First-principles data

1. MgCu2-type ScNi2, Mg_{Sc}, site fraction 1/8: PBEsol (remark: doubtful: the average over energy may be far from the value at the Fermi level itself, and can even change the other way) density of states within about 0.4 eV of the Fermi level 0.826 states/eV per atom
2. Hf2SnSb3 (P-4m2): r2SCAN-L density of states within about 0.4 eV of the Fermi level 0.354 states/eV per atom
3. Ru5Ni (R32): vdW-DF3-opt1 density of states within about 0.4 eV of the Fermi level 0.991 states/eV per atom
4. Zr4FeCo3 (I4/mmm): r²SCAN density of states within about 0.4 eV of the Fermi level 0.553 states/eV per atom, spin polarisation near the Fermi level 44.13 %, largest spin moment on one atom 1.514 μB
5. RuNi2Cu (P-6m2), Va_{Ru} (q = 0), periodic cell with 36 atoms: PBEsol density of states within about 0.4 eV of the Fermi level 1.252 states/eV per atom
6. LuB2C2 (P4/mbm): r²SCAN density of states within about 0.4 eV of the Fermi level 0.152 states/eV per atom
7. RbLiHgF6 (P312), neutral Li interstitial, 27-atom cell: r2SCAN+SOC density of states within about 0.4 eV of the Fermi level 0.423 states/eV per atom
8. Y2Pt2In3 (C2/m), In_{Pt} (q = 0), periodic cell with 28 atoms: revTPSS density of states within about 0.4 eV of the Fermi level 0.558 states/eV per atom
9. Co5Pt2Pd (R3m), Ni substituting for Pt (site 1 of 2), 12.5% Ni: r²SCAN density of states within about 0.4 eV of the Fermi level 0.877 states/eV per atom, spin polarisation near the Fermi level -67.10 %, net spin moment of the cell 41.65 μB, largest spin moment on one atom 2.100 μB
10. La2NiN2 (I4/mmm), O_{N}, site fraction 1/10: OFR2 (remark: doubtful: the average over energy may be far from the value at the Fermi level itself, and can even change the other way) density of states within about 0.4 eV of the Fermi level 0.284 states/eV per atom
11. Pd9GaSn2 (P4/mmm), Zn_{Pd} (site 4 of 4), 11.1% Zn substitution: optPBE-vdW density of states within about 0.4 eV of the Fermi level 0.301 states/eV per atom
12. TiPtSi2 (Pmn21), Ge_{Si} (next to 4 Pt, 3 Si and 3 Ti), site fraction 1/16: PBEsol density of states within about 0.4 eV of the Fermi level 0.493 states/eV per atom